formula; symmetry; case; method; remark; result
one Sr atom on free-standing monolayer 1H-MoS2 with O in place of one S of the upper face; -; -; RPBE on r²SCAN+rVV10 geometries; "the same calculation in r2SCAN+rVV10 missed its lab check; may not be converged"; "binding energy (at its deepest site, against the free atom, positive if bound) 1.33 eV; energy relative to the free atom (at the transition state for passing through) 6.70 eV; energy relative to an adatom on the pristine sheet (at its deepest site) -0.64 eV; energy relative to an adatom on the pristine sheet (at the transition state for passing through) 7.40 eV"
RuAl (ruthenium aluminide); No. 221; pair of substitutional copper (replacing ruthenium) and interstitial carbon atoms, CsCl structure type, 108-site supercell model, r = 4.70 Å, 1 common host neighbor, C next to 2 Al and 4 Ru; RPBE on rescaled r²SCAN geometries; not checked against measurements; binding energy (positive if they attract) -0.069 eV
Cu (copper); No. 225; pair of substitutional Ni and P atoms on the Cu sublattice, cell with 108 lattice sites, actual separation 4.39 Å, nominal site separation 4.37 Å, 2 mutual host neighbours; DFT (r2SCAN); "this method missed its lab check on indium's pairs in Cu and Ag; may not be converged with the k-mesh"; binding energy (positive if they attract) 0.005 eV
Ru (ruthenium); No. 194; pair of substitutional Al and P atoms on the Ru sublattice, cell with 96 lattice sites, actual separation 2.95 Å, nominal site separation 2.71 Å, 3 mutual host neighbours; DFT (r2SCAN); "this method missed its lab check on indium's pairs in Cu and Ag; the interaction reaches far, so further shells and periodic images may matter; may not be converged with the k-mesh"; binding energy (positive if they attract) -0.007 eV
Al (aluminum); No. 225; pair of substitutional manganese (replacing aluminum) and interstitial hydrogen atoms, supercell of 108 sites, pair distance 4.36 Å, 1 shared host neighbour, H with 4 neighbouring Al; RPBE on rescaled r²SCAN geometries; not checked against measurements; binding energy (positive if they attract) -0.004 eV
one Cr atom on free-standing pristine monolayer 1H-MoS2, at 4% biaxial tension; -; -; r²SCAN+rVV10; this method missed its lab check; "binding energy (at its deepest site, against the free atom, positive if bound) 1.86 eV; energy relative to the free atom (at the transition state for passing through) -0.09 eV; energy relative to bulk Cr (at its deepest site) 1.89 eV; energy relative to bulk Cr (at the transition state for passing through) 3.66 eV"
one Na atom on free-standing graphene with a single C vacancy, at 4% biaxial tension; -; -; RPBE on r²SCAN+rVV10 geometries; the same calculation in r2SCAN+rVV10 missed its lab check; "binding energy (at its deepest site, against the free atom, positive if bound) 1.98 eV; energy relative to the free atom (at the transition state for passing through) 2.35 eV; energy relative to an adatom on the pristine sheet (at its deepest site) -1.16 eV; energy relative to an adatom on the pristine sheet (at the transition state for passing through) 3.18 eV"
one Ca atom on free-standing monolayer 1T-SnS2 with one S vacancy in the upper face; -; -; HSE06+rVV10 on r²SCAN+rVV10 geometries; "the same calculation in r2SCAN+rVV10 missed its lab check; a lower state that displaces an atom of the sheet isn't counted"; "binding energy (at its deepest site, against the free atom, positive if bound) 4.53 eV; energy relative to an adatom on the pristine sheet (at its deepest site) -0.73 eV"